DFT results

| Crystal | Symmetry | System | Functional | Remark | Result |
|---|---|---|---|---|---|
| LaRu4Sb12 | Im-3 | uniaxial [001] strain of +1.5%, laterally clamped | r2SCAN meta-GGA | - | density of states N(E) averaged over approximately EF ± 0.4 eV 0.518 states/eV per atom; elastic strain energy 3.356 meV atom⁻¹; σ_uniaxial (tensile > 0) 2.983 GPa |
| Ga2AlAsP2 | C222_1 | - | rev-vdW-DF2 | - | calculated direct band gap 1.404 eV |
| Zr2Ir3CuSi4 | P-4m2 | - | PET-OMat-S (machine-learned potential) | - | softest optical mode frequency at q = 0 (negative if unstable) 63.82 cm^-1 |
| Cs2RbAsF6 | Fm-3m | +1.2% biaxial strain in the (110) plane | MACE-MPA-0 (machine-learned potential) | - | atomic volume 22.3 Å³ per atom |
| D019 Ti3In | P63/mmc | - | DFT (PBEsol) | - | calculated E_gap 0.00 eV |
| MgSn3O4 | I4mm | constrained to the CdSn3O4 lattice | HSE06+D3(BJ) | - | calculated direct band gap 2.513 eV; hole eff. mass (directional harmonic avg.) 1.063 m_0 |
| sulvanite-type copper tantalum sulfide | P-43m | - | evGW@r2SCAN | doubtful: the step to a band edge, which was taken from another method's bands, may not hold here | calculated direct band gap 3.339 eV |
| Mn3Zn11 | Immm | (001)-plane biaxial strain: -1% | DFT (PBEsol) | - | density of states N(E) averaged over approximately EF ± 0.4 eV 0.505 states/eV per atom; spin polarization ratio near the Fermi energy -27.70 %; maximum local spin moment 3.238 Bohr magnetons; elastic strain energy 1.684 meV atom⁻¹; direction-averaged in-plane stress σip (positive for tension) -2.041 GPa |
| TiCu4Cd | F-43m | - | MACE-MPA-0 (machine-learned potential) | - | aggregate compressional wave velocity VP 4.676 km s⁻¹; vt (polycrystal) 2.488 km s⁻¹; θD from the mean sound velocity 343.7 K |
| BaAgGa3 | I4mm | +2.25% shear strain between [001] and [100] | r2SCAN meta-GGA | - | calculated E_gap 0.00 eV |
| HfZr6N7 | R-3m | - | DFT (PBEsol) | - | density of states N(E) averaged over approximately EF ± 0.4 eV 0.325 states/eV per atom |
| Au8Zn2Tl | C2/m | - | DFT (PBEsol) | - | ρ 16.44 g/cm³; average nearest-neighbour interatomic distance 2.671 Å; a-axis lattice constant 18.31 Å; b-axis lattice constant 3.117 Å; cell parameter along the c axis 7.305 Å; β (conventional cell) 112.3 ° |
| HgZn5S4Te2 | R3 | - | r2SCAN meta-GGA | - | effective mass of electrons 0.16 m_0 |
| Ta2WMo6 | C2/m | -1% uniaxial strain parallel to [001] | MACE-MPA-0 (machine-learned potential) | - | elastic strain energy 1.637 meV atom⁻¹; σ_uniaxial (tensile > 0) -3.218 GPa |
| PbHgSTe | R3m | P = 0.5 GPa | optPBE-vdW | - | calculated E_gap 0.00 eV |
| CaLaFe4Ge4 | P4/mmm | on the lattice of CaLaRu4Ge4 | DFT (PBEsol) | - | average nearest-neighbour interatomic distance 2.546 Å; ⟨d⟩ from the Fe site to its 4 NNs 2.364 Å |